Calculated properties

Crystal & Symmetry & Case & Method & Work function [eV] \\
\hline
CaZrPd2 & P4/mmm, No. 123 & (110) surface & DFT (r2SCAN) & 3.29 \\
Li4F3 & R-3m & (01-18) surface & r²SCAN+D4 & 2.06 \\
ZrCoAs & Pnma, No. 62 & (210) surface & DFT (r2SCAN) & 3.81 \\
TbNiGe2 & Cmcm, No. 63 & (111) surface, non-spin-polarized & DFT-PBEsol & 4.22 \\